Calculated properties

the aqueous conversion of [Y(NH2O)(H2O)6]²⁺ (dodecahedral, singlet, ligand bound by 1 O on N and 1 amine N) to [Y(NH2OH)(OH)(H2O)7]²⁺ (tricapped trigonal prismatic, singlet, ligand bound by 1 O on N, protonated at amine N), balanced by liquid water; ligand, in any protonation state: hydroxylamine | ωB97M-V/SMD//B3LYP-D4 with 12 explicit outer waters and a learned potential's vibrations (remark: not checked against measurements; unsure by about 10 kJ/mol) | standard-state Gibbs free energy change (25 °C) 28.0 kJ mol⁻¹
aqueous conversion of [VO(HPO4)(H2O)4] (distorted octahedral, doublet, ligand bound by 1 phosphoryl O, protonated at phosphoryl O) to [VO(HPO4)(H2O)2] (square pyramidal, doublet, ligand bound by 2 phosphoryl O, protonated at phosphoryl O), balanced by liquid water; ligand, in any protonation state: phosphate | r2SCAN-D4/SMD//B3LYP-D4 with no outer waters (remark: not checked against measurements) | standard-state Gibbs free energy change (25 °C) -2.4 kJ mol⁻¹
aqueous conversion of [Cu(C5H10NO2S)(H2O)3]⁺ (octahedral, doublet, ligand bound by 1 amine N, 1 carboxyl O and 1 thioether S) to [Cu(C5H10NO2S)(H2O)2]⁺ (square pyramidal, doublet, ligand bound by 1 amine N, 1 carboxyl O and 1 thioether S), balanced by liquid water; ligand, in any protonation state: L-methioninate | PBE0-D3(BJ)/SMD//B3LYP-D4 with no outer waters (remark: not checked against measurements) | standard-state Gibbs free energy change (25 °C) -3.8 kJ mol⁻¹
aqueous conversion of [Ge(C2O4)(H2O)] (distorted trigonal pyramidal, singlet, ligand bound by 2 carboxyl O) to [Ge(C2O4)(H2O)2] (seesaw, singlet, ligand bound by 2 carboxyl O), balanced by liquid water; ligand, in any protonation state: oxalate | ωB97M-V/SMD//B3LYP-D4 with no outer waters (remark: not checked against measurements) | standard-state Gibbs free energy change (25 °C) 7.0 kJ mol⁻¹
the aqueous conversion of [La(C2H5O7P2)(H2O)5] (distorted dodecahedral, singlet, ligand bound by 3 phosphoryl O, protonated at alcohol O and phosphoryl O) to [La(C2H5O7P2)(H2O)7] (tricapped trigonal prismatic, singlet, ligand bound by 2 phosphoryl O, protonated at alcohol O and phosphoryl O), balanced by liquid water; ligand, in any protonation state: 1-hydroxyethane-1,1-diphosphonate | PBE0-D3(BJ)/SMD//B3LYP-D4 with no outer waters (remark: not checked against measurements) | standard-state Gibbs free energy change (25 °C) 14.8 kJ mol⁻¹
the aqueous conversion of [Zr(C2O4)2(OH)(H2O)3]⁻ (dodecahedral, singlet, ligand bound by 4 carboxyl O) to [Zr(C2O4)2(OH)(H2O)]⁻ (octahedral, singlet, ligand bound by 4 carboxyl O), balanced by liquid water; ligand, in any protonation state: oxalate | LC-ωPBE-D3(BJ)/SMD//B3LYP-D4 with no outer waters (remark: not checked against measurements) | standard-state Gibbs free energy change (25 °C) -4.6 kJ mol⁻¹
aqueous conversion of [WO2(C4H4O5)(OH)]⁻ (distorted octahedral, singlet, ligand bound by 1 alcohol O and 2 carboxyl O, protonated at carboxyl O) to [WO(C4H3O5)(OH)2]⁻ (octahedral, singlet, ligand bound by 1 alcohol O and 2 carboxyl O), balanced by liquid water; ligand, in any protonation state: L-malate | LC-ωPBE-D3(BJ)/SMD//B3LYP-D4 with no outer waters (remark: not checked against measurements) | standard-state Gibbs free energy change (25 °C) 1.3 kJ mol⁻¹
aqueous conversion of [CeF4(H2O)3]⁻ (distorted capped trigonal prismatic, doublet) to [CeF4(H2O)2]⁻ (octahedral, doublet), balanced by liquid water | ωB97M-V/SMD//B3LYP-D4 with no outer waters (remark: not checked against measurements) | standard-state Gibbs free energy change (25 °C) -9.6 kJ mol⁻¹
aqueous conversion of [Ce(H2PO4)2(H2O)7]²⁺ (tricapped trigonal prismatic, singlet, ligand bound by 2 phosphoryl O, protonated at phosphoryl O ×4) to [Ce(H2PO4)2(H2O)6]²⁺ (square antiprismatic, singlet, ligand bound by 2 phosphoryl O, protonated at phosphoryl O ×4), balanced by liquid water; ligand, in any protonation state: phosphate | LC-ωPBE-D3(BJ)/SMD//B3LYP-D4 with no outer waters (remark: not checked against measurements) | standard-state Gibbs free energy change (25 °C) -16.2 kJ mol⁻¹
the aqueous conversion of [Zr(C4H2O4)(OH)2(H2O)2] (distorted octahedral, singlet, ligand bound by 2 carboxyl O) to [Zr(C4H2O4)(OH)2(H2O)3] (capped trigonal prismatic, singlet, ligand bound by 2 carboxyl O), balanced by liquid water; ligand, in any protonation state: maleate | r2SCAN-D4/SMD//B3LYP-D4 with no outer waters (remark: not checked against measurements) | standard-state Gibbs free energy change (25 °C) 16.5 kJ mol⁻¹
aqueous conversion of [Cu(C5H8NO2)(H2O)4]⁺ (octahedral, doublet, ligand bound by 1 amine N and 1 carboxyl O) to [Cu(C5H8NO2)(H2O)2]⁺ (square planar, doublet, ligand bound by 1 amine N and 1 carboxyl O), balanced by liquid water; ligand, in any protonation state: L-prolinate | PBE0-D3(BJ)/SMD//B3LYP-D4 with no outer waters (remark: not checked against measurements) | standard-state Gibbs free energy change (25 °C) 0.1 kJ mol⁻¹
aqueous conversion of [Zr(C3H6NO3)(OH)3(H2O)2] (capped octahedral, singlet, ligand bound by 1 amine N and 1 carboxyl O, protonated at alcohol O) to [Zr(C3H6NO3)(OH)3] (octahedral, singlet, ligand bound by 1 alcohol OH, 1 amine N and 1 carboxyl O, protonated at coordinated alcohol O), balanced by liquid water; ligand, in any protonation state: L-serinate | ωB97M-V/SMD//B3LYP-D4 with 12 explicit outer waters and a learned potential's vibrations (remark: not checked against measurements; unsure by about 10 kJ/mol) | standard-state Gibbs free energy change (25 °C) 15.0 kJ mol⁻¹
the aqueous conversion of [Cu(C10H8N2)(H2O)2]⁺ (tetrahedral, singlet, ligand bound by 2 ring N) to [Cu(C10H8N2)(H2O)]⁺ (T-shaped, singlet, ligand bound by 2 ring N), balanced by liquid water; ligand, in any protonation state: 2,2′-bipyridine | ωB97M-V/SMD//B3LYP-D4 with 12 explicit outer waters and a learned potential's vibrations (remark: not checked against measurements; unsure by about 10 kJ/mol) | standard-state Gibbs free energy change (25 °C) 24.0 kJ mol⁻¹
aqueous conversion of [WO2(H2SiO4)(H3SiO4)(OH)(H2O)]²⁻ (distorted octahedral, singlet, ligand bound by 2 O, protonated at O ×5) to [WO3(H3SiO4)2]²⁻ (trigonal bipyramidal, singlet, ligand bound by 2 O, protonated at O ×6), balanced by liquid water; ligand, in any protonation state: silicate | LC-ωPBE-D3(BJ)/SMD//B3LYP-D4 with no outer waters (remark: not checked against measurements) | standard-state Gibbs free energy change (25 °C) -6.7 kJ mol⁻¹